DFT results

Crystal & Symmetry & Method & Bulk elastic modulus [GPa] \\
\hline
LaPtAuIn & R3m & SevenNet-l3i5 (machine-learned potential) & 73 \\
cubic CsRbTe & No. 216 & DFT (PBEsol) & 12 \\
trigonal HfNb₂Se₆ & No. 162 & HSE06+D3(BJ) & 53 \\
YScAg3 & Cmcm & hybrid DFT (HSE06) & 78 \\